Computed values

InGaZnO4 (amorphous, low density, 5.24 g/cm³), O atom (bonded to 2 Ga and 1 Zn; 3.70 Å from the defect) at interstitial H (charge -1; as a hydroxyl; nearest metals Ga at 2.5 Å, In at 2.6 Å, Zn at 2.8 Å, In at 3.0 Å and In at 3.1 Å); HSE06 on r2SCAN geometries (remark: such values missed their lab check; a learned potential made the glass; metals trap two of the electrons, and in HSE06 such forms are almost never as stable as charge +1); ¹⁷O NMR quadrupolar coupling parameter C_Q 5.29 MHz
amorphous oxide with a metal composition of In:Ga:Zn = 4:2:3, O atom (bonded to 2 In and 1 Zn; 3.08 Å from the defect) at interstitial H (charge -1; as H on metal; nearest metals In at 1.8 Å, In at 2.0 Å, Ga at 2.8 Å, Zn at 3.3 Å and Zn at 3.4 Å); LAK on r2SCAN geometries (remark: such values missed their lab check; a learned potential made the glass; usually not the lowest form at this charge; includes a lasting rearrangement of the glass); ¹⁷O NMR quadrupolar coupling parameter C_Q 4.24 MHz
amorphous oxide with a metal composition of In:Ga:Zn = 1:1:2, O atom (bonded to 2 In, 1 Ga and 1 Zn at 1.93 to 2.30 Å), defect-free, melt-quenched sample 5; r²SCAN (remark: such values missed their lab check; a learned potential made the glass); ¹⁷O NMR quadrupolar coupling parameter C_Q -2.17 MHz; quadrupole asymmetry parameter η 0.39
amorphous oxide of In and Ga in the atomic ratio 1:5, O atom (bonded to 2 In and 2 Ga; 2.69 Å from the defect) at interstitial H (charge -1; as H on metal; nearest metals Ga at 1.7 Å, In at 2.3 Å, Ga at 2.5 Å, In at 2.8 Å and In at 3.1 Å); LAK on r2SCAN geometries (remark: such values missed their lab check; a learned potential made the glass; usually not the lowest form at this charge); ¹⁷O NMR quadrupolar coupling parameter C_Q 3.39 MHz